Simulation summary

We ran r2SCAN+rVV10 on F/H-terminated AlN(10-10) (F on every top Al, H on every top N) in which 4.3 N nm⁻² have each been exchanged for 3 F (0.93 nm² cell) (remark: a rebuilt layer, which a real surface needn't reach) and found that its mean Bader charge of added F bonded to 2 Al is -0.92 e and its mean F-Al bond distance for added F coordinated to 2 Al is 1.817 angstrom. When hydroxyl-covered MgO(111) with a starting bridging OH coverage of 13.1 nm⁻², after HCl adsorption to 1.1 nm⁻² (0.92 nm² cell) is calculated with r2SCAN+rVV10, the mean Bader charge of added H bonded to 1 O is 0.62 e and the mean H-O bond distance for added H coordinated to 1 O is 0.977 angstrom. When initially bare m-ZrO2(-111) after adsorption of 10.5 HBr/nm² (1.33 nm² cell) is calculated with r2SCAN+rVV10 (remark: a rebuilt layer, which a real surface needn't reach), the mean Bader charge of added Br bonded to 1 Zr is -0.65 e.